DFT (r2SCAN) gives H at an interstitial site in Al₄InN₅ (space group I4̄) an excess volume of the cell with one added H atom over the pristine cell of 6.4 Å³ and a net cell magnetic moment change ΔM for one added H atom of 0.93 Bohr magnetons.
DFT (r2SCAN) gives NbSiP (space group C2/m) a ΔH_f of -0.43 eV/atom.
the study of a defect in HSE06 (with r2SCAN+rVV10's lattice and size correction) gives interstitial H in CdZn2BeTe4 (space group Pmn21) a donor ionisation energy E_C − E_D calculated with HSE06 of 1.59 eV, a HSE06 defect acceptor level above the VBM of 0.95 eV, a HSE06 trap depth of the deepest defect level, relative to the nearest band edge of 0.95 eV and a HSE06 formation energy of H_i⁺ at the VBM (H₂ gas reference) of 1.25 eV.
DFT (r2SCAN) gives Hf4Ti2TlPbB10 (space group P3m1) a density ρ of 10.33 g cm⁻³, an energy relative to the most stable decomposition products of 62 meV atom⁻¹, an E_coh of 6.52 eV/atom and a Fermi-level density of states of 0.17 per eV per atom.
DFT (r2SCAN) predicts that Zr11O6 (space group P31m) has a total magnetic moment per atom of 0.00 Bohr magnetons per atom.
DFT (r2SCAN) gives Os₄ScSi₂ (space group P4₂/mnm) an energy relative to the most stable decomposition products of 53 meV atom⁻¹.
r2SCAN+rVV10 predicts that AlGaSb₂(112̄0) surface (space group R3m) has an ionization energy of 4.89 eV.
r2SCAN+rVV10 predicts that Bi₄SnRh₄Sb₃(001) surface (space group P1) has a surface energy per unit area of 1.05 J/m².